Computed values

* clean GaN(000-1) with a 2×2 Ga-adatom reconstruction, neutral In atom on Ga's site, 1.05 nm² supercell: r²SCAN+rVV10 mean length of the In atom's bonds to the host (in an adatom's place) 2.21 Å, average In–host bond length for In in the second atomic layer 2.17 angstrom, mean length of the In atom's bonds to the host (in the fourth atomic layer) 2.11 Å, d_avg of the In–host bonds with In in atomic layer 6 2.11 angstrom